First-principles data

1. Zr$_3$TiSe$_8$ [Cmmm], +3% uniaxial strain along [010]: sX-LDA calculated direct band gap 0.306 eV
2. Mg$_2$Zn$_5$O$_7$ [Imm2], Imm2 order with 43% unlike pairs: SOGGA calculated direct band gap 1.036 eV
3. Ba3ZnAs2O [P4/mmm]: PBE0 calculated direct band gap 1.839 eV, median ħω of optical transitions 5.679 eV
4. C18H12F4 [P-1]: LC-ωPBE calculated direct band gap 6.768 eV
5. CuGa$_3$As$_2$Se$_2$ [P$\bar{4}$m2]: DFT-r2SCAN calculated direct band gap 0.297 eV
6. Ca$_2$MgSi$_2$Se$_7$ [P$\bar{4}$2$_1$m]: DFT-HSE06 calculated direct band gap 3.324 eV, median ħω of optical transitions 6.763 eV
7. SnWO5 [C2], +3% uniaxial strain along [010], other dimensions held: GW (G₀W₀@HSE06) calculated direct band gap 4.452 eV
8. C4H4AlI3N2 [P-1]: HSE06+D3(BJ) calculated direct band gap 3.190 eV
9. HP1-SiS$_2$, +3.6% shear strain between [010] and [100]: PBEsol+D3(BJ) calculated direct band gap 3.314 eV
10. Ba4SbTe2I [I4/mmm]: LAK calculated direct band gap 1.055 eV
11. Al$_2$SSe$_2$ [I4$_1$md], at 2 GPa: DFT-HSE06 calculated direct band gap 3.435 eV, median ħω of optical transitions 7.469 eV
12. Cu$_6$SnMoS$_8$ [F$\bar{4}$3m], +1.8% shear strain between [110] and [001]: B3PW91 calculated direct band gap 2.126 eV
13. Ga$_4$BPAs$_4$ [Imm2], +2% biaxial strain in the (100) plane: PBE0 calculated direct band gap 1.639 eV
14. CuGaSiTe$_4$ [I$\bar{4}$]: DFT-HSE06 calculated direct band gap 2.152 eV, Voigt–Reuss–Hill shear modulus 20.71 GPa, E$_{VRH}$ 51.09 GPa, elastic stiffness coefficient c$_{11}$ 50.66 GPa, elastic stiffness coefficient c$_{12}$ 14.52 GPa, elastic stiffness coefficient c$_{13}$ 27.08 GPa
15. Ba$_2$YInAg$_2$S$_2$Se$_4$ [C2/m], -0.75% uniaxial strain along [100]: DFT-HSE06 calculated direct band gap 1.390 eV, m$_h$* (harmonic average over directions) 0.446 m_e, elastic strain energy 0.252 meV per atom, longitudinal stress in uniaxial tension (+) or compression (−) -0.424 GPa
16. COS [R3m], at 0.5 GPa: GW (G₀W₀@r2SCAN) calculated direct band gap 8.829 eV
17. paraelectric LiTaO$_3$, +2.25% shear strain between [0001] and [1-100]: mTASK calculated direct band gap 4.468 eV [measured: unstrained LiTaO3 (R3c): smallest direct gap = 4.9 eV (298 K)]
18. ZnPo [P6$_3$mc], +2% biaxial strain in the (0001) plane: r2SCAN0 calculated direct band gap 1.308 eV, elastic strain energy 7.425 meV per atom, mean biaxial stress (tension positive) 1.953 GPa
19. Ge$_2$H$_6$O$_2$S [Cmcm], -1.5% uniaxial strain along [010]: PBEsol+D3(BJ) calculated direct band gap 3.099 eV
20. Bi$_2$CN$_2$O$_2$ [P$\bar{3}$m1], -2.4% biaxial strain in the (10-10) plane: DFT-PBEsol calculated direct band gap 2.274 eV
21. Al$_5$PAs$_2$Sb$_2$ [I$\bar{4}$m2], on the lattice of Ga5PAs2Sb2: DFT-PBEsol calculated direct band gap 0.782 eV
22. Sr3Mg2Li2As4 [P-3m1]: DFT-HSE06 calculated direct band gap 2.021 eV, m$_h$* (harmonic average over directions) 0.322 m_e
23. KCaSbCl6 [P312]: B3PW91 calculated direct band gap 4.857 eV
24. Ga$_2$PAs [Cm], +2% biaxial strain in the (010) plane: GW (G₀W₀@r2SCAN) calculated direct band gap 1.778 eV [measured: GaP0.5As0.5 (alloy, F-43m): smallest direct gap = 2.04 eV (polycrystal, 1e+17 carriers per cm³, 300 K, electroreflectance)]
25. Zr$_3$TiS$_8$ [P$\bar{4}$3m]: r2SCAN-L calculated direct band gap 0.789 eV
26. Mg2GeO4 [Imma]: WC calculated direct band gap 3.176 eV [measured: Mg2GeO4 (spinel, Fd-3m): optical gap = 5.1 eV (film, spectroscopic ellipsometry)]
27. MgCdPb$_2$O$_4$ [Pmm2], on the lattice of MgCdSn2O4: HSE06+D3 calculated direct band gap 1.811 eV, median ħω of optical transitions 5.589 eV
28. C5H12Te4 [I-4]: DFT-HSE06 calculated direct band gap 3.324 eV
29. HRhS$_2$ [Pmn2$_1$], -0.8% biaxial strain in the (010) plane: DFT (LDA) calculated direct band gap 0.401 eV
30. GaAlN2 [P63mc]: DFT-r2SCAN calculated direct band gap 3.197 eV
31. AuAsS$_4$ [C2/c]: DFT-HSE06 calculated direct band gap 1.853 eV
32. C$_{10}$H$_6$Cl$_2$N$_2$O$_4$ [P$\bar{1}$], +2% biaxial strain in the (001) plane: HSE06+D3(BJ) (remark: doubtful: the cell isn't fully relaxed) calculated direct band gap 2.470 eV, elastic strain energy 0.561 meV per atom, mean biaxial stress (tension positive) 0.348 GPa